First-principles data

Ag3Ti (P63/mmc) (-1% biaxial strain in the (0001) plane) was studied in DFT-PBEsol (remark: without LO-TO splitting), where its top zone-centre optical mode equals 209 cm⁻¹. Within WC, AuCs2As (Cmcm) is found to have a calculated smallest valence-to-conduction band gap at the same k-point of 0.917 eV. Fe3Co2 (C2/m) (-2.4% biaxial strain in the (001) plane) was studied in DFT (r2SCAN), where its wavenumber of the lowest-lying optical phonon at the Brillouin zone centre (negative if imaginary) equals 181.0 cm⁻¹. HfAgZn (P-6m2) was studied in LAK, where its atomic volume equals 18.6 Å³ per atom. ZnHgCd2Se3S (Pmm2) (+2.4% biaxial strain in the (001) plane) was studied in DFT (r2SCAN) (remark: without LO-TO splitting), where its top zone-centre optical mode equals 265 cm⁻¹. Within rVV10, Sn2ZrS2Se4 (P3m1) is found to have an orientationally averaged effective hole mass (harmonic average) of 0.827 m₀, an arithmetic mean of the Voigt and Reuss shear moduli of 18.77 GPa, an E_VRH of 47.81 GPa, a single-crystal elastic constant C11 of 104.5 GPa and a single-crystal elastic constant C12 of 28.17 GPa. HfSn4S4Se6 (P3m1) (on the lattice of Sn4GeS4Se6) was studied in MGGAC, where its calculated smallest valence-to-conduction band gap at the same k-point equals 1.817 eV. W2Ti2Si3Ge (Pm) was studied in hybrid DFT (HSE06), where its calculated bandgap energy equals 0.00 eV.